Simulation summary

Tersoff (force field) gives GeSi5 [P3m1] (+2.4% uniaxial strain along [11-20], other dimensions held) a strain-induced change in total energy of 6.136 meV/atom and a uniaxial stress (+ tensile, − compressive) of 3.959 GPa.